First-principles data

With RPA on RPBE's orbitals, for r²SCAN's lowest face, we obtain for tetragonal zirconium tantalum nitride (ZrTa2N) (P4/nmm, #129) an E_surf (RPA) of 2.23 J/m^2.
With r²SCAN, we obtain for hexagonal titanium tin antimonide (Ti10Sn3Sb3) (P-62m, #189) an enthalpy of formation of -0.5 eV/atom.
With r²SCAN, against HSE06's band edges, we obtain for interstitial F in In6MoO12 (R-3) a donor level below the CBM of 1.77 eV, an acceptor CTL w.r.t. VBM of 1.90 eV and a min(E_T − E_V, E_C − E_T) for the deepest defect level of 1.77 eV.
With HSE, we obtain for orthorhombic Sc3BO6 (Cmc2_1, #36) a computed bandgap energy of 5.6 eV.
With r²SCAN+rVV10, we obtain for monoclinic silver hafnium telluride (Ag2HfTe3) (C2/m, #12) a compression modulus of 42 GPa.
With an optimally tuned hybrid (PBE-based, with a spin-orbit correction), we obtain for Ruddlesden–Popper Zr2Ba3O7 a computed E_g,dir − E_g,fund (OT hybrid functional) of 0.13 eV.
Calculations on rhombohedral magnesium zirconium oxide (MgZrO3) (R-3, #148) with r²SCAN+rVV10 yield a compression modulus of 159 GPa.
Calculations on the (31-1) surface of Dy3Sc2S7 (C2/m) with r²SCAN yield an E_surf of 0.7 J/m^2.
With r²SCAN, we obtain for a dilute solid solution of vanadium in orthorhombic hafnium germanide (HfGe) (Pnma, #62) an E_sol(V) of 0.22 eV, an E_sol(V) at the solubility limit of 1.08 eV and a relaxation volume of the V solute of -4.2 Å3.
With r²SCAN, we obtain for a dilute solid solution of silicon in orthorhombic scandium titanium nitride (ScTi2N3) (Immm, #71) an E_sol(Si) of 1.13 eV, an E_sol(Si) at the solubility limit of 2.35 eV and a relaxation volume of the Si solute of -6.0 Å3.
Calculations on monoclinic La7Ir5 intermetallic (C2/m, #12) with r²SCAN yield an enthalpy of formation of -0.7 eV/atom.
Calculations on tetragonal Si2BP(100) (I-42d, #122) (against: Si) with HSE06, as a correction to r²SCAN+rVV10 yield a HSE06 depth of the valence band maximum below the vacuum level of 5.05 eV and a depth of the HSE06 conduction band minimum below the vacuum level of 4.11 eV.
Calculations on monoclinic lithium manganese iodide (LiMnI4) (P2_1/c, #14) with r²SCAN+rVV10 yield a density ρ of 4.87 g/cm^3, a formation energy ΔE_cp relative to the most competing phases of 44 meV/atom and a cohesive energy of the solid of 2.63 eV/atom.
With r²SCAN, we obtain for the (331) surface plane of cubic yttrium iridium boride (Y2Ir6B) (Fm-3m, #225) an E_surf of 2.5 J/m^2.
Calculations on orthorhombic Ag3PTe4 (Pmn2_1, #31) with HSE yield an enthalpy of formation of -0.1 eV/atom.
With r²SCAN, we obtain for orthorhombic CuAsTe (Pnma, #62) a density ρ of 5.97 g/cm^3, a formation energy ΔE_cp relative to the most competing phases of -7 meV/atom, a cohesive energy of the solid of 3.08 eV/atom and a Fermi-level density of states of 0.19 per eV per atom.